Simulation summary

crystal & space group & case & theory & remark & top zone-centre optical mode [cm^-1] \\
\hline
Mn$_2$Mo$_3$Pt$_2$Ni$_3$ & P4/mmm & - & DFT (PBEsol) & without LO-TO splitting & 258 \\
Ba$_5$Mg & P-62m & - & HSE06 hybrid DFT & without LO-TO splitting & 85 \\
In$_4$GaScN$_6$ & P3 & - & GFN1-xTB (tight binding) & without LO-TO splitting & 550 \\
MoCu$_8$ & I4/mmm & - & GFN1-xTB (tight binding) & without LO-TO splitting & 133 \\
Li6UO6 & R-3m & - & r2SCAN meta-GGA & without LO-TO splitting & 719 \\
Hg$_4$SnSe$_2$Te$_3$ & Imm2 & - & PET-OMAD-S (machine-learned potential) & without LO-TO splitting & 143 \\
SrPdP & P6$_3$/mmc & - & r2SCAN meta-GGA & without LO-TO splitting & 304 \\
S$_2$As$_2$O$_9$ & P2$_1$/c & at 0.5 GPa & r2SCAN+D3(BJ) & without LO-TO splitting & 1311 \\
MgHfNi$_4$ & F-43m & - & BEEF-vdW & without LO-TO splitting & 348 \\
Sr$_2$SnF$_8$ & C2/m & - & PET-MAD-S 1.6+D3(BJ) (machine-learned potential) & without LO-TO splitting & 619 \\
Ti$_5$Pt$_4$Al & P4/mmm & - & DFT (PBEsol) & without LO-TO splitting & 325 \\
W$_6$SnPb & Pm-3 & - & MACE-MPA-0 (machine-learned potential) & without LO-TO splitting & 174 \\
Nb$_3$Mo$_2$Ru & Cmmm & - & PET-OMAD-S (machine-learned potential) & without LO-TO splitting & 259 \\
Mg2Co2Ga3 & C2/m & - & SevenNet-l3i5 (machine-learned potential) & without LO-TO splitting & 274 \\
ZrTiN$_2$H$_2$ & P4mm & - & DFT (PBEsol) & without LO-TO splitting & 1050 \\
CoNiPd$_2$ & P-6m2 & - & EAM (force field) & without LO-TO splitting & 256 \\
W$_3$Ir & Pm-3n & - & SOGGA & without LO-TO splitting & 271 \\
Mn4Bi3 & C2/m & - & DFT (PBEsol) & without LO-TO splitting & 247 \\
Pt$_2$Ru$_2$GeSi$_3$ & Pm & - & MACE-MPA-0 (machine-learned potential) & without LO-TO splitting & 365 \\
Mn6FeInO2 & Fm-3m & - & PET-OMat-S (machine-learned potential) & without LO-TO splitting & 342 \\
Al4C2SSe & I-4 & - & DFT (PBEsol) & without LO-TO splitting & 756 \\
W3MoO12 & I4mm & - & PET-MAD-S 1.6 (machine-learned potential) & without LO-TO splitting & 1026 \\
KInCl$_3$ & R-3 & - & SevenNet-l3i5 (machine-learned potential) & without LO-TO splitting & 246 \\
FeCoNi$_4$ & Pmmm & - & MACE-MPA-0 (machine-learned potential) & without LO-TO splitting & 246 \\
Mn5Ga2Al & I4/mmm & - & MACE-MPA-0 (machine-learned potential) & not the ground state; without LO-TO splitting & 304 \\
Cs$_4$MgCdGe$_2$ & C2/m & - & PET-MAD-S 1.6+D3(BJ) (machine-learned potential) & without LO-TO splitting & 328 \\
Fe$_2$PtAlC & P4/mmm & - & DFT (PBEsol) & without LO-TO splitting & 666 \\
RuCo$_2$NiRhAl$_5$ & Amm2 & - & MACE-MPA-0 (machine-learned potential) & without LO-TO splitting & 364 \\
Mn$_4$Co$_3$Ni & Amm2 & - & DFT (PBEsol) & without LO-TO splitting & 347 \\
CdZn$_3$SeTe$_3$ & Amm2 & - & Stillinger-Weber (force field) & without LO-TO splitting & 297 \\
Cd$_2$Pb$_3$S$_3$Se$_2$ & Imm2 & - & PET-OMAD-S (machine-learned potential) & without LO-TO splitting & 246 \\
SrPdMnGe2 & I-4m2 & - & MACE-MPA-0 (machine-learned potential) & without LO-TO splitting & 206 \\